Task: estimate the r2SCAN result for tetragonal Al₂GaP₂As [I4mm] (+0.5% biaxial strain in the (110) plane).
Answer: density of electronic states g(E) within roughly 0.2 eV on either side of the Fermi level 0.389 states/eV per atom, strain energy per atom 0.454 meV atom⁻¹ and half-trace of the in-plane stress tensor (compression negative) 0.964 GPa

Q: What does r2SCAN+rVV10 give for monoclinic PdTeO₃ [P2₁/m] (+1% biaxial strain in the (001) plane)?
A: The lattice parameter a is 3.921 angstrom, the b is 6.299 angstrom, the lattice parameter c is 6.316 angstrom, the mass per unit volume is 6.145 g/cc, the ⟨d_NN⟩ is 1.930 angstrom and the minimum distance from Te to its nearest neighbors is 1.890 angstrom.

Q: What does r2SCAN give for trigonal Cd₄S₂SeTe [P3m1] (-3% uniaxial strain along [0001], other dimensions held)?
A: The calculated smallest direct gap is 0.531 eV.

Q: What does WC give for monoclinic Pt₂Pd₅ [C2/m] (+2% biaxial strain in the (001) plane, other dimensions held)?
A: The density of electronic states g(E) within roughly 0.2 eV on either side of the Fermi level is 2.127 states/eV per atom.